- bare Ir(111), surface Ir atom (bonded to H and 9 Ir, and to Si of the adsorbate; 0.2 Å above the adsorbate-free surface's top heavy atom; one of 2 alike) beside reacted SiH3 (split into SiH (on Ir) and 2 × H (on Ir)), coverage 0.98 per nm²: r2SCAN on r2SCAN+rVV10 geometries (remark: other products may be lower) ground-state QTAIM charge of Ir -0.41 e, atoms-in-molecules (AIM) charge on Ir with the core vacancy present and its charge counted -0.52 e